First-principles data

PET-OMat-S (machine-learned potential) run on trigonal Ni₂AlCo₃ (P3m1) finished: VRH shear modulus G = 85.73 GPa, Young's modulus (Voigt–Reuss–Hill average) = 219.8 GPa, elastic stiffness constant C11 = 279.5 GPa, elastic stiffness constant C12 = 118.9 GPa, elastic stiffness constant C13 = 94.80 GPa, elastic stiffness constant C33 = 339.3 GPa
r²SCAN run on monoclinic ordered Cd₀.₂Hg₀.₂Zn₀.₆S₀.₆Te₀.₄ (Cm) finished: electron effective mass m* = 0.12 m_0